Computed values

We ran TASK on Li2SrPbP2 [P-3m1] and found that its effective mass of electrons is 0.24 mₑ. When C6N6O3 [P6_3/m] is calculated with HSE06+D3(BJ), the effective mass of electrons is 2.69 mₑ. We ran HSE on Au2CaSiTe4 [I-42m] and found that its effective mass of electrons is 0.10 mₑ. We ran AM05 on KNaMgSiS4 [I222] and found that its effective mass of electrons is 0.30 mₑ.